Simulation summary

Task: estimate the r2SCAN+rVV10 result for polar Pca2₁ orthorhombic Hf0.5Zr0.5O2 ((011) growth plane, +2% biaxial strain, disorder represented by a single quasi-random Hf16Zr16O64 supercell).
Answer: Born effective charge Z* of Hf (average) 5.24 e, Born effective charge Z* of Zr (average) 5.32 e and Born effective charge Z* of O (average) -2.64 e

Task: estimate the r2SCAN+rVV10 result for the monoclinic polymorph of HfO2 (space group P21/c) (in-plane lattice fixed to the polar phase's (111) plane at +1% biaxial strain, most stable orientation of this phase).
Answer: Born effective charge Z* of Hf (average) 5.16 e and Born effective charge Z* of O (average) -2.58 e